As measured, LaSc3(BO3)4 (phase not stated) has a refractive index of 1.8272 (single crystal, at 1000 nm, along y). According to HSE06, of the electrons alone, at long wavelengths, beta-lanthanum scandium borate has a birefringence of 0.080 and a n of 1.814.
According to r²SCAN, the trigonal Ni2Ga2Si(01-12) surface [P-3m1, trigonal] has an E_ad of H using r²SCAN of -0.04 eV, a ΔE_CO* (r2SCAN) of -1.342 eV and a difference in adsorption energy (H minus CO) at the r2SCAN level of 1.30 eV.
At the r²SCAN level, the monoclinic Sc6As2S(201) surface [C2/m, monoclinic] shows a surface energy per unit area of 1.26 J m-2.
At the r²SCAN level, trigonal Nb4N3 [P-31m, trigonal] shows a ⟨γ⟩_Wulff of 2.41 J m-2, a flatness of the Wulff construction of 1, an elongation of the equilibrium morphology of 1.08, a degree of sphericity of the equilibrium crystal habit of 0.97 and a ΔE_f (5 nm particle) of -0.834 eV/atom.